Calculated properties

Task: estimate the MS2 result for Zr2Sn (I4/mcm, No. 140).
Answer: density of states within about 0.2 eV of the Fermi level 0.457 states/eV per atom